Computed values

Calculations on an O atom (bonded to 3 Ga; 3.44 Å from the defect) (the lower in coupling of 2 such) at an O vacancy (charge +2; the missing O was bonded to 3 Ga; nearest metals Ga at 2.1 Å, Ga at 2.2 Å, Ga at 3.0 Å, Ga at 3.1 Å and Ga at 3.3 Å) in non-crystalline Ga$_2$O$_3$ with r²SCAN (remark: such values missed their lab check; a learned potential made the glass) yield a ¹⁷O quadrupole coupling constant (C_Q) of 5.09 MHz and an electric-field-gradient (EFG) asymmetry η of 0.38.

Calculations on an O atom (bonded to 2 In and 2 Ga; to 2 In and 1 Ga without the defect; 3.65 Å from the defect) at an O vacancy (charge +2; the missing O was bonded to 2 In and 1 Ga; nearest metals Ga at 1.7 Å, In at 2.1 Å, In at 2.3 Å, In at 3.2 Å and Ga at 3.3 Å) in amorphous In-Ga-Zn-O (In:Ga:Zn = 3:1:1) with r²SCAN (remark: such values missed their lab check; a learned potential made the glass) yield a ¹⁷O quadrupole coupling constant (C_Q) of 4.34 MHz and an electric-field-gradient (EFG) asymmetry η of 0.39.

Calculations on an O atom (bonded to 1 In and 2 Ga at 1.81 to 2.20 Å) in amorphous In-Ga oxide (In:Ga = 1:5) (defect-free, quenched sample 6) with HSE06 on r2SCAN geometries (remark: such values missed their lab check; a learned potential made the glass) yield a ¹⁷O quadrupole coupling constant (C_Q) of 5.60 MHz.

With LAK on r2SCAN geometries, we obtain for an O atom (bonded to 2 In, 1 Ga and 1 Zn; 3.08 Å from the defect) at an O vacancy holding one H (charge -1; as H on metal; the missing O was bonded to 3 In and 1 Ga; nearest metals In at 2.2 Å, In at 2.6 Å, Ga at 2.7 Å, In at 2.8 Å and In at 3.3 Å) in amorphous In-Ga-Zn-O (In:Ga:Zn = 5:1:6) (remark: such values missed their lab check; a learned potential made the glass; it may ionize in a larger cell; metals trap two of the electrons, and in HSE06 such forms are almost never as stable as charge +1) a ¹⁷O quadrupole coupling constant (C_Q) of 1.72 MHz.